DFT results

crystal  system  functional  remark  energy of the substitutional H above the most stable state of H there [eV]  energy of the interstitial H above the most stable state of H there [eV]
H diffusion along the coincidence interface of Ru(0001) with N-terminated TiN(111)  matched at 16:13 surface cells, rotated by 13.9°, TiN strained by 0.3% and 0.3%  RPBE  the same calculation in r2SCAN missed its lab check; an idealized interface  0.17  0.00